compound, symmetry, system, theory, remark, result, observed
indium(III) telluride, R-3m, -, r2SCAN+rVV10, -, layer strain when freed -1.1 %; layer spacing in the crystal 9.82 Å; shortest contact between layers 3.82 Å, -
GeS, P21/m, "interstitial H, in the growth that favours it most", r2SCAN+rVV10 with HSE06 band edges, "The perfect crystal gains by a distortion that a defect or a carrier set off in another calculation, so it is probably unstable at 0 K, and these numbers are for the undistorted form", formation energy with Fermi level at valence band top (charge +1) 1.40 eV; formation energy with Fermi level at valence band top (charge 0) 1.77 eV; formation energy with Fermi level at valence band top (charge -1) 2.31 eV, -
YMn2Ge2, I4/mmm, "(101)-oriented surface, terminated by Ge over Mn", r2SCAN, -, surface energy 1.4 J/m2, -
Cs3Nb2Cl9, P63/mmc, "(10-10)-oriented surface, terminated by a half layer of CsCl over 2 Cl, CsNb, Cl, 2 Cl, Cl, CsNb, 2 Cl and CsCl, from the bulk band edges", r2SCAN+rVV10, -, ionization energy 4.2 eV, -
Zr6O11, Pmm2, "(011) surface, ending in O over 2 Zr, from the bulk band edges", HSE06, -, ionization energy 3.7 eV, -
rutile TiO2, P42/mnm, "interstitial F, in the growth that favours it most", r2SCAN with HSE06 band edges, -, formation energy with Fermi level in mid gap 3.00 eV, -
Cd0.5Mg0.5SiAs2, I-42d, random alloy, r2SCAN, -, energy of formation -0.3 eV/atom, -
samarium borate, P-1, "N-for-O substitution, most favourable growth environment for this defect, position 2i, (x, y, z) = (0.38, 0.83, 0.8)", r2SCAN with HSE06 band edges, -, formation energy with Fermi level in mid gap 1.43 eV, -
periclase (magnesium oxide), -, Na-F pair (Na_{Mg}–F_{O}), PBE0, -, binding energy (positive if they attract) (F_O(+1) + Na_Mg(-1) → F_O–Na_Mg(0)) 0.78 eV, -
La3MnGaS7, P63, "(10-10)-oriented surface, terminated by a half layer of Mn over S", r2SCAN, -, outer atoms move out from slab middle (Mn) -0.44 Å, -
Sr0.486Ba0.514O2, I4/mmm, random substitutional alloy, r2SCAN, -, volume 16 Å³/atom, -
β-As2Te3, R-3m, -, r2SCAN+rVV10, -, calculated band gap 0.3 eV, "As2Te3 (monoclinic, C2/m): band gap = 1.0 eV (0 K)"
NaLi3SiO4, I41/a, Si vacancy, r2SCAN with HSE06 band edges, further charges may be stable, transition level above valence band (+3/+2) 0.02 eV; transition level below conduction band (+3/+2) 6.45 eV; transition level above valence band (+2/+1) 1.42 eV; transition level below conduction band (+2/+1) 5.06 eV; transition level above valence band (+1/0) 1.93 eV; transition level below conduction band (+1/0) 4.54 eV, -
MgCd2ZnTe4, I-4, F on Te's site, HSE06, -, transition level above valence band (+1/-1) 1.50 eV; transition level below conduction band (+1/-1) 0.64 eV, -
alpha-beryllium iodide, -, Li-for-Be substitution, r2SCAN+rVV10 with HSE06 band edges, further charges may be stable, zero phonon line (electron capture at charge 0) 3.51 eV; relaxation energy (electron capture at charge 0) 0.71 eV; mean phonon energy (electron capture at charge 0) 29 meV; classical barrier to nonradiative capture (electron capture at charge 0) 2.76 eV; emission peak if radiative (electron capture at charge 0) 2.80 eV; emission width at 300 K (electron capture at charge 0) 0.47 eV, -
lithium azide, C2/m, "missing N atom, Wyckoff 2d, x = 0, y = 0.5, z = 0.5, chemical potentials from the competing phases the host would decompose into", r2SCAN with HSE06 band edges, -, formation energy with Fermi level in mid gap -0.29 eV, -